Calculated properties

rVV10 gives P substituting for Se in TaPtSe2Te2 in P-3m1 (1 in 8) an electronic DOS in a window of about ±0.4 eV centered on the Fermi energy of 0.427 states/eV per atom.
r2SCAN gives a neutral O vacancy (5-fold site) in Ba2CuTeO6 in I4/mmm, tetragonal (simulation box of 30 atoms) an electronic DOS in a window of about ±0.4 eV centered on the Fermi energy of 0.124 states/eV per atom, a spin polarisation in the vicinity of the Fermi level of -49.44 %, a net μ_spin per cell of 1.422 μ_B and a maximum local spin moment of 0.546 μ_B.
r2SCAN predicts that In replacing Al (13-fold site) in Ti6Pt7Al16 in Fm-3m, cubic (1 of 16 replaced) has an electronic DOS in a window of about ±0.4 eV centered on the Fermi energy of 0.297 states/eV per atom.
optB86b-vdW gives TiMo5Al2 in R-3m, rhombohedral an electronic DOS in a window of about ±0.4 eV centered on the Fermi energy of 1.135 states/eV per atom.
TM gives Cu3Au-type HfRh3 an electronic DOS in a window of about ±0.4 eV centered on the Fermi energy of 0.892 states/eV per atom.
r2SCAN+SOC gives Hf2Ge in I4/mcm, tetragonal an electronic DOS in a window of about ±0.4 eV centered on the Fermi energy of 0.380 states/eV per atom.
vdW-DF2 predicts that WTi3Mo2C6 in C2/m, monoclinic has an electronic DOS in a window of about ±0.4 eV centered on the Fermi energy of 0.353 states/eV per atom.
HSE06 predicts that TiPdGe in P-62m, hexagonal has an electronic DOS in a window of about ±0.4 eV centered on the Fermi energy of 0.371 states/eV per atom.